crystal & case & functional & remark & out-of-plane polar displacement of cations relative to anions at the film centre (magnitude) [Å] \\
\hline
T-phase (P42/nmc) Hf0.5Zr0.5O2 (100) film with 8 layers of metal ions and vacuum on both sides & Miller indices referred to a 3.6 × 3.6 × 5.2 Å cell, alternating Hf and Zr planes, 3 O each replaced by 2 F per surface per 37 Å² cell & r2SCAN+rVV10 & not checked against measurements; it may have no barrier to the lower form; only metastable & 0.024 \\